Simulation summary

Within DFT (r2SCAN), InHg₂AuS₄ (space group Pmn2₁, #31) is found to have a formation enthalpy of -0.3 eV per atom.
InSc₂Te (space group R3m, #160) was studied in hybrid DFT (HSE06), where its calculated band gap Eg equals 0.0 eV.
GaB₂As₃ (space group P6₃mc, #186) ((0001)-plane biaxial strain: +1%) was studied in DFT (r2SCAN), where its calculated band gap Eg equals 0.2 eV.
Within DFT (r2SCAN), Hf4AlC2Se (space group P-6m2) is found to have a formation enthalpy of -1.1 eV per atom.